{"compound": "the aqueous equilibrium [La(C2O4)(H2O)7]⁺ ⇌ [La(C2O4)(OH)(H2O)5] + H2O + H⁺", "system": "ligand, in any protonation state: oxalate", "method": "PBE0-D3(BJ)/SMD//B3LYP-D4 with no outer waters and a literature proton hydration energy", "remark": "the same calculation in ωB97M-V/SMD missed its lab check; the method's mean absolute error on like measurements is 4.1 log units", "acid dissociation exponent at 25 °C": 14.1}
{"compound": "deprotonation of [Ca(NH₂OH)(H₂O)₇]²⁺ in water to give [Ca(NH₂OH)(OH)(H₂O)₆]⁺ and H⁺", "system": "ligand, in any protonation state: hydroxylamine", "method": "r²SCAN-D4/SMD//B3LYP-D4 with 12 explicit outer waters", "remark": "the same calculation in ωB97M-V/SMD missed its lab check; the method's mean absolute error on like measurements is 2.6 log units", "acid dissociation exponent at 25 °C": 9.3}
{"compound": "solution-phase ionization [Ni(C₁₀H₁₃N₂O₈)]⁻ + H₂O ⇄ [Ni(C₁₀H₁₂N₂O₈)(H₂O)]²⁻ + H⁺ (solvent: water)", "system": "ligand, in any protonation state: ethylenediaminetetraacetate", "method": "PBE0-D3(BJ)/SMD//B3LYP-D4 with no outer waters and a literature proton hydration energy", "remark": "the same calculation in ωB97M-V/SMD missed its lab check; the method's mean absolute error on like measurements is 4.1 log units; a species may have a lower form", "acid dissociation exponent at 25 °C": 5.6}
{"compound": "the aqueous equilibrium [Te(HO2)(OH)3] ⇌ [TeO(HO2)(OH)2]⁻ + H⁺", "system": "ligand, in any protonation state: peroxide", "method": "r²SCAN-D4/SMD//B3LYP-D4 with no outer waters and a literature proton hydration energy", "remark": "the same calculation in ωB97M-V/SMD missed its lab check; the method's mean absolute error on like measurements is 4.0 log units", "acid dissociation exponent at 25 °C": 7.1}
{"compound": "acid dissociation [Sc(C₆H₆O₇)(H₂O)₄]⁺ ⇌ [Sc(C₆H₅O₇)(H₂O)₄] + H⁺ in water", "system": "ligand, in any protonation state: citrate", "method": "PBE0-D3(BJ)/SMD//B3LYP-D4 with no outer waters and a literature proton hydration energy", "remark": "the same calculation in ωB97M-V/SMD missed its lab check; the method's mean absolute error on like measurements is 4.1 log units", "acid dissociation exponent at 25 °C": 1.9}
{"compound": "acid dissociation [MoO₂(C₂HO₄)₂(H₂O)] ⇌ [MoO₂(C₂H₂O₄)(C₂O₄)(OH)]⁻ + H⁺ in water", "system": "ligand, in any protonation state: oxalate", "method": "r²SCAN-D4/SMD//B3LYP-D4 with 12 explicit outer waters", "remark": "the same calculation in ωB97M-V/SMD missed its lab check; the method's mean absolute error on like measurements is 2.6 log units", "acid dissociation exponent at 25 °C": -4.5}
{"compound": "deprotonation of [Cr(C₂H₄NO₂)(H₂O)₄]²⁺ in water to give [Cr(C₂H₄NO₂)(OH)(H₂O)₃]⁺ and H⁺", "system": "ligand, in any protonation state: glycinate", "method": "r²SCAN-D4/SMD//B3LYP-D4 with 12 explicit outer waters", "remark": "the same calculation in ωB97M-V/SMD missed its lab check; the method's mean absolute error on like measurements is 2.6 log units", "acid dissociation exponent at 25 °C": 1.9}
{"compound": "aqueous dissociation ([Y(NO₃)(H₂O)₇]^2+ = [Y(NO₃)(OH)(H₂O)₅]^+ + H₂O + H^+)", "system": "ligand, in any protonation state: nitrate", "method": "r²SCAN-D4/SMD//B3LYP-D4 with 12 explicit outer waters", "remark": "the same calculation in ωB97M-V/SMD missed its lab check; the method's mean absolute error on like measurements is 2.6 log units", "acid dissociation exponent at 25 °C": 5.3}